Within PBE, tetragonal PbTiO3 [P4mm] (+2% biaxial strain in the (110) plane, other dimensions held) (remark: doubtful: it relaxed to a cell whose proportions differ from the given one's by over 8%) is found to have a hole mass (harmonic mean over directions) of 0.623 m_e, an energy relative to the unstrained cell of 5.949 meV/atom and a mean in-plane stress, positive in tension of 3.170 GPa.

Within PBEsol, InGaAsSb [Pmm2] (+3% (001) biaxial strain, out-of-plane dimension fixed) (remark: without LO-TO splitting) is found to have a highest zone-center phonon of 206 cm-1.

InGa5N6 [Cm] (under uniaxial strain of +3% in the [100] direction) was studied in PBEsol, where its hole mass (harmonic mean over directions) equals 0.368 m_e, its energy relative to the unstrained cell equals 8.076 meV/atom and its uniaxial stress, positive in tension equals 7.300 GPa.

GaHfN2F [P-6m2] was studied in PET-MAD-S 1.6 (machine-learned potential), where its lowest optical phonon at the zone centre (negative if imaginary) equals 121.8 cm⁻¹.

Ag3Zn3Sn2 [Pm] (+1% (010) biaxial strain, out-of-plane dimension fixed) was studied in r2SCAN+rVV10, where its theoretical band gap equals 0.00 eV.

In2AlAs3 [C222] was studied in r2SCAN, where its electron effective mass equals 0.06 m_e.

Al2AsSb [P4/mmm] (pressure: 2 GPa) was studied in PBEsol, where its lowest optical phonon at the zone centre (negative if imaginary) equals -53.06 cm⁻¹.

tetragonal tungsten disilicide (biaxially strained by -0.5% in the (001) plane) was studied in PET-OMat-S (machine-learned potential), where its energy relative to the unstrained cell equals 1.072 meV/atom and its mean in-plane stress, positive in tension equals -2.529 GPa.